Simulation summary

Cs2P2Se6 in Immm by r2SCAN+rVV10 → number of electrons in occupied 5p states per Cs atom 6.0, VBM-referenced center of mass of the occupied Cs 5p partial DOS -7.60 eV, number of electrons in occupied 3p states per P atom 3.0, number of electrons in occupied 4p states per Se atom 4.5, VBM-referenced center of mass of the occupied Se 4p partial DOS -2.00 eV
Ba2Pt4ZnSn3 in P-4m2 by r²SCAN → volume-normalised absorption cross-section of a small spherical particle in water over 400–700 nm 27 μm²/μm³, volume-normalised absorption cross-section of a small spherical particle in water over 700–1350 nm 6.3 μm²/μm³
AgF6Ra2 in Cmce, No. 64 by r²SCAN → spin splitting between the valence band edges 0.28 eV, fully spin-polarised energy range at the bottom of the conduction band 3.40 eV
F2Pd in P21/c, No. 14 by r2SCAN+rVV10 → C44 27.5 GPa, C55 22.7 GPa, C66 15.4 GPa, C15 -4.0 GPa, C25 -4.0 GPa, C35 -34.5 GPa
Ti3PdAl4 in P4/mmm by r²SCAN → width of the energy range where the principal components of Re ε differ in sign 0.00 eV, mean interband ε″ (800–2500 nm) 35
ordered ScZr0.5Ti0.5P2 in P2/m, No. 10 by r²SCAN → incompressibility 121 GPa
F11Np2Sr in Ibam, No. 72 by r²SCAN → total magnetic moment per atom 0.2 μ_B/atom
Cs2TiF7 in C2/c by HSE → highest F on-site moment magnitude within atom-centered spheres 0.50 Bohr magnetons
KO3Pt in R-3, No. 148 by r²SCAN → C15 8.1 GPa
AlGeO6Pa in P-31c, No. 163 by r²SCAN → average partial charge on aluminum by Bader partitioning 2.59 e, average partial charge on protactinium by Bader partitioning 3.10 e, average partial charge on germanium by Bader partitioning 2.56 e, average partial charge on oxygen by Bader partitioning -1.38 e
Tl3UF7 in Cm by r2SCAN+U → energy offset ΔE to the next same-spin valence band 0.10 eV, energy separation between the spin-up and spin-down valence-band maxima 2.03 eV
INa2O6Y in P21/c, No. 14 by HSE → computed smallest direct gap 4.67 eV, computed band gap including spin-orbit coupling 4.68 eV, computed smallest same-k valence-to-conduction gap with SOC 4.68 eV
ordered In0.125Ga0.875N in Cm, No. 8 by r²SCAN → C11 370 GPa, C12 96.5 GPa, C13 97.6 GPa, C22 333 GPa, C23 128 GPa, C33 335 GPa
Ag2I4KTl in I222, No. 23 by r2SCAN with spin–orbit coupling → valence-band spin splitting Δ_v 10 meV, valence-band linear Rashba/Dresselhaus spin-splitting coefficient 0.30 eV Å, SOC-induced conduction-band spin splitting 15 meV, k-linear conduction-band spin-splitting coefficient 0.09 eV Å
C11H15NO2 in P21, No. 4 by r2SCAN+rVV10 → number of electrons in occupied 2p states per C atom 2.8, VBM-referenced center of mass of the occupied C 2p partial DOS -5.43 eV, number of electrons in occupied 1s states per H atom 0.6, VBM-referenced center of mass of the occupied H 1s partial DOS -6.10 eV, number of electrons in occupied 2p states per O atom 4.7, VBM-referenced center of mass of the occupied O 2p partial DOS -4.84 eV
Fe2WSi in P4/mmm by r²SCAN → minimum iron–silicon bond distance d_min 2.45 angstrom, minimum iron–tungsten bond distance d_min 2.60 angstrom